[DFT-HSE06] Sc4Y4As4Bi3Sb (space group R3m): energy of mixing from ScYAsSb and ScYAsBi in the R3m structure = 0.901 meV/atom